[r2SCAN (our DFT code, on VASP's structure)] S in a void of the film (site 1, with 4 Ti, 2 Ge and 1 Si as neighbours) at a contact of amorphous Ti0.62(Si,Ge)0.38 on Si0.5Ge0.5, sample 4: E_seg relative to the bulk = -2.54 eV, change in electron Schottky barrier height = 0.043 eV
[HSE06+SOC] phosphorus impurity in a cavity of the amorphous Ti₀.₅₀(Si,Ge)0.50 overlayer at its contact with the Si₀.₅Ge₀.₅ substrate (site 3, neighbouring 3 Ti, 1 Ge and 3 Si, sample 10): E_seg relative to the bulk = -0.88 eV, change in electron Schottky barrier height = -0.07 eV
[HSE06 (VASP, unrelaxed, datasets: semicore)] Ga for Si in plane 3 (site 1, with 3 Ge and 1 Si as neighbours) at a contact of amorphous Ti0.50(Si,Ge)0.50 on Si0.5Ge0.5, sample 4: E_seg relative to the bulk = -0.72 eV, change in electron Schottky barrier height = 0.416 eV
[HSE06+SOC] boron dopant replacing silicon at film site 3, next to 2 Ti and 4 Si atoms, in sample 3 of an amorphous Ti₀.₃₃Si₀.₆₇ contact to silicon: E_seg relative to the bulk = -0.57 eV, change in electron Schottky barrier height = 0.01 eV
[HSE06+SOC] As-doped a-Ni₀.₅₀Si₀.₅₀/Si contact sample 3 (dopant on Si site 4, layer 1, coordination: 1 Ni + 4 Si): E_seg relative to the bulk = -0.89 eV, change in electron Schottky barrier height = -0.429 eV
[r2SCAN (our DFT code, on VASP's structure, k points: 4)] carbon dopant replacing silicon at film site 12, next to 8 Ti and 1 Si atoms, in sample 18 of an amorphous Ti₀.₅₀Si₀.₅₀ contact to silicon: E_seg relative to the bulk = 0.08 eV, change in electron Schottky barrier height = 0.057 eV
[r2SCAN (VASP, relaxed, k points: 4, spin orbit: False)] antimony dopant replacing silicon at film site 4, next to 7 Ti and 3 Si atoms, in sample 3 of an amorphous Ti₀.₅₀Si₀.₅₀ contact to silicon: E_seg relative to the bulk = 0.59 eV, change in electron Schottky barrier height = 0.02 eV, added volume ΔV from the dopant = 8.75 Å3
[HSE06+SOC] P for Si in plane 1 (site 1, with 3 Co and 2 Si as neighbours) at a contact of amorphous Co0.50Si0.50 on Si, sample 1: E_seg relative to the bulk = -1.06 eV, change in electron Schottky barrier height = -0.100 eV
[HSE06+SOC] Ga substituting for Si in plane 2 (site 1, 4 Si neighbors) at the a-Ti₀.₅₀Si₀.₅₀/Si interface, sample 23: E_seg relative to the bulk = -0.62 eV, change in electron Schottky barrier height = 0.284 eV
[HSE06+SOC] wide sample 9 of the Si/amorphous Ti₀.₅₀Si₀.₅₀ junction with Si replaced by As at site 1 of the film (coordination shell of 2 Ti and 2 Si): E_seg relative to the bulk = -1.04 eV, change in electron Schottky barrier height = -0.049 eV
[r2SCAN (our DFT code, on VASP's structure, spin orbit: False)] In for Si in plane 4 (site 1, with 4 Si as neighbours) at a contact of amorphous Ti0.33Si0.67 on Si, sample 2: E_seg relative to the bulk = -0.17 eV, change in electron Schottky barrier height = 0.468 eV
[r2SCAN (our DFT code, unrelaxed, k points: 3)] substitutional Al on Si site 3 of plane 4, with 4 Si nearest neighbors, in wide sample 3 of an amorphous Ti₀.₅₀Si₀.₅₀ contact to Si: E_seg relative to the bulk = -0.83 eV, change in electron Schottky barrier height = 0.283 eV